First-principles data

| formula | space group | theory | remark | energy of mixing ΔE_mix (reference states: SnGe4Si and SnC4Si, both in space group Cm) [meV atom⁻¹] |
|---|---|---|---|---|
| monoclinic SnGeC3Si | Cm, monoclinic | GGA-PBEsol | doubtful: the cell and its end members may not have kept one structure | 45.05 |